Calculated properties

According to r²SCAN+rVV10, one NH3 molecule in amorphous phase of SiO2 (most favorable site in one cell, center to nearest glass atom 2.48 Å before insertion, shortest contact after insertion 2.03 Å for N–Si, no thermal motion) (remark: a learned potential made the glass) has a 7th largest harmonic wavenumber of the guest species with the host immobilized of 790 1/cm, a 8th largest harmonic wavenumber of the guest species with the host immobilized of 740 1/cm, a 9th largest harmonic wavenumber of the guest species with the host immobilized of 370 1/cm, a 10th largest harmonic wavenumber of the guest species with the host immobilized of 250 1/cm, a 11th largest harmonic wavenumber of the guest species with the host immobilized of 230 1/cm and a 12th largest harmonic wavenumber of the guest species with the host immobilized of 190 1/cm.